DFT results

Formula, Space group, Method, R(450 nm) [%], R(550 nm) [%], R(633 nm) [%], R(650 nm) [%]
Sc2GaBi, No. 63, r2SCAN meta-GGA, 41, 48, 49, 49
PdSn3, No. 63, r2SCAN meta-GGA, 71, 72, 73, 73
Pb, Fm-3m, r2SCAN meta-GGA, 71, 71, 68, 67
Cu (copper), No. 229, r2SCAN meta-GGA, 63, 70, 75, 78
SrLaIn4, No. 44, r2SCAN meta-GGA, 56, 56, 57, 58
Pd2MnSn, Fm-3m, r2SCAN meta-GGA, 33, 36, 52, 55
Sc3OsAl3Si2, No. 189, r2SCAN meta-GGA, 56, 46, 50, 50
ordered Ba0.5Ca0.5Au2, No. 191, r2SCAN meta-GGA, 42, 51, 46, 46